Calculated properties

crystal & space group & case & functional & distance from the Sc atom to its nearest neighbour, F (charge +1) [Å] & displacement of the Sc atom from the lattice site (charge +1) [Å] & distance from the Sc atom to its nearest neighbour, F (charge 0) [Å] & displacement of the Sc atom from the lattice site (charge 0) [Å] \\
\hline
rutile MgF2 & P4_2/mnm & Sc replacing Mg & r2SCAN & 2.02 & 0.00 & 2.09 & 0.00 \\